| Formula | Symmetry | Functional | Result | measured |
|---|---|---|---|---|
| Bi2InTe3 | C2/m | r2SCAN+rVV10 | mass density 5.85 g/cc; ΔE vs. competing phases 109 meV atom⁻¹; cohesive energy 2.73 eV atom⁻¹ | - |
| BaZnSbTe4 | #6 | DFT-r2SCAN | mass density 5.79 g/cc; ΔE vs. competing phases 52 meV atom⁻¹; cohesive energy 2.94 eV atom⁻¹; N(EF) 0.16 per eV per atom | - |
| Al2W3N6 (aluminum tungsten nitride) | #193 | DFT-r2SCAN | mass density 10.71 g/cc; ΔE vs. competing phases -36 meV atom⁻¹; cohesive energy 6.41 eV atom⁻¹ | - |
| NiMnN2 (nickel manganese nitride) | #166 | DFT-r2SCAN | mass density 5.92 g/cc; cohesive energy 4.37 eV atom⁻¹; N(EF) 0.56 per eV per atom | - |
| Cr4Al | R-3m | DFT-r2SCAN | mass density 5.91 g/cc; ΔE vs. competing phases -21 meV atom⁻¹; cohesive energy 3.62 eV atom⁻¹ | - |
| ordered Ba0.6Ca0.4O | #164 | DFT-r2SCAN | mass density 5.36 g/cc; ΔE vs. competing phases 111 meV atom⁻¹; cohesive energy 5.28 eV atom⁻¹ | - |
| eta-trimanganese dinitride | #139 | r2SCAN+rVV10 | mass density 6.12 g/cc; cohesive energy 4.64 eV atom⁻¹; N(EF) 0.289 per eV per atom | - |
| RbAg2F4 (rubidium silver fluoride) | #11 | DFT-r2SCAN | mass density 5.46 g/cc; ΔE vs. competing phases 43 meV atom⁻¹; cohesive energy 3.17 eV atom⁻¹; N(EF) 0.11 per eV per atom | - |
| intermetallic HfPtAl | #216 | DFT-r2SCAN | mass density 11.21 g/cc; ΔE vs. competing phases 165 meV atom⁻¹; cohesive energy 6.16 eV atom⁻¹; N(EF) 1.12 per eV per atom | - |
| YGa3Ge (yttrium gallium germanide) | #11 | DFT-r2SCAN | mass density 5.97 g/cc; ΔE vs. competing phases 18 meV atom⁻¹; cohesive energy 3.76 eV atom⁻¹; N(EF) 0.24 per eV per atom | - |
| Mn4IrCu3 | P4mm | DFT-r2SCAN | mass density 9.47 g/cc; ΔE vs. competing phases 68 meV atom⁻¹; cohesive energy 4.10 eV atom⁻¹; N(EF) 0.31 per eV per atom | - |
| CuGa3O6 | Pna21 | DFT-r2SCAN | mass density 6.08 g/cc; ΔE vs. competing phases 43 meV atom⁻¹; cohesive energy 4.62 eV atom⁻¹ | - |
| intermetallic V4MnFe2 | #65 | DFT-r2SCAN | mass density 6.82 g/cc; ΔE vs. competing phases 39 meV atom⁻¹; cohesive energy 4.56 eV atom⁻¹; N(EF) 0.64 per eV per atom | - |
| BiScTe3 (bismuth scandium telluride) | #12 | r2SCAN+rVV10 | mass density 6.42 g/cc; cohesive energy 3.66 eV atom⁻¹ | - |
| In2Ge2S3 | Cm | r2SCAN+rVV10 | mass density 4.45 g/cc; cohesive energy 3.44 eV atom⁻¹ | - |
| rock-salt barium monoselenide | - | r2SCAN+rVV10 | mass density 4.98 g/cc; ΔE vs. competing phases -340 meV atom⁻¹; cohesive energy 4.86 eV atom⁻¹ | density 5.02 g/cm³ (B1), cohesive energy 186 kcal/mol (six-coordinate structure) |
| Mg2Fe13V8O32 | C2/m | DFT-r2SCAN | mass density 4.83 g/cc; ΔE vs. competing phases -2 meV atom⁻¹; cohesive energy 5.63 eV atom⁻¹ | - |
| HfSbSiSe6 | #2 | r2SCAN+rVV10 | mass density 5.23 g/cc; ΔE vs. competing phases 67 meV atom⁻¹; cohesive energy 4.09 eV atom⁻¹ | - |
| CrRuO5 (chromium ruthenium oxide) | #4 | r2SCAN+rVV10 | mass density 5.28 g/cc; ΔE vs. competing phases 73 meV atom⁻¹; cohesive energy 4.96 eV atom⁻¹ | - |
| TiMnCo4Ge2 (titanium manganese cobalt germanide) | #166 | DFT-r2SCAN | mass density 8.46 g/cc; ΔE vs. competing phases 9 meV atom⁻¹; cohesive energy 4.71 eV atom⁻¹; N(EF) 0.24 per eV per atom | - |
| CaTiC | P-3m1 | DFT-r2SCAN | mass density 3.06 g/cc; ΔE vs. competing phases 471 meV atom⁻¹; cohesive energy 4.98 eV atom⁻¹; N(EF) 0.52 per eV per atom | - |
| Lu2RuO5 | Cm | DFT-r2SCAN | mass density 9.08 g/cc; ΔE vs. competing phases 111 meV atom⁻¹; cohesive energy 6.40 eV atom⁻¹; N(EF) 0.19 per eV per atom | - |
| ordered In0.8Al0.2P | #82 | DFT-r2SCAN | mass density 4.33 g/cc; ΔE vs. competing phases 2 meV atom⁻¹; cohesive energy 3.46 eV atom⁻¹ | - |
| SrCaRu4As4 | Cmmm | DFT-r2SCAN | mass density 7.30 g/cc; cohesive energy 4.80 eV atom⁻¹; N(EF) 0.312 per eV per atom | - |
| MnCoAsF | #59 | r2SCAN+rVV10 | mass density 5.77 g/cc; ΔE vs. competing phases 220 meV atom⁻¹; cohesive energy 4.16 eV atom⁻¹; N(EF) 0.48 per eV per atom | - |
| YCu2Si (yttrium copper silicide) | #11 | DFT-r2SCAN | mass density 6.03 g/cc; ΔE vs. competing phases 40 meV atom⁻¹; cohesive energy 4.66 eV atom⁻¹; N(EF) 0.49 per eV per atom | - |
| Mn2Hf3MoN3 (manganese hafnium molybdenum nitride) | #67 | DFT-r2SCAN | mass density 11.36 g/cc; ΔE vs. competing phases 82 meV atom⁻¹; cohesive energy 6.27 eV atom⁻¹; N(EF) 0.43 per eV per atom | - |
| SrSiN2 | #122 | DFT-r2SCAN | mass density 4.55 g/cc; ΔE vs. competing phases 58 meV atom⁻¹; cohesive energy 5.33 eV atom⁻¹ | - |
| Sr3LaScN4 (strontium lanthanum scandium nitride) | #99 | DFT-r2SCAN | mass density 4.75 g/cc; ΔE vs. competing phases 235 meV atom⁻¹; cohesive energy 4.58 eV atom⁻¹ | - |
| PdGa2O5 (palladium gallium oxide) | #15 | DFT-r2SCAN | mass density 6.61 g/cc; ΔE vs. competing phases 19 meV atom⁻¹; cohesive energy 4.45 eV atom⁻¹ | - |
| Ge2Si | #74 | DFT-r2SCAN | mass density 4.40 g/cc; ΔE vs. competing phases 8 meV atom⁻¹; cohesive energy 4.13 eV atom⁻¹ | - |
| manganic oxide (Mn2O3) | #15 | r2SCAN+U | mass density 5.09 g/cc; ΔE vs. competing phases 54 meV atom⁻¹ | Mn2O3 (α, Ia-3): density 4.89 g/cm³ (298 K) |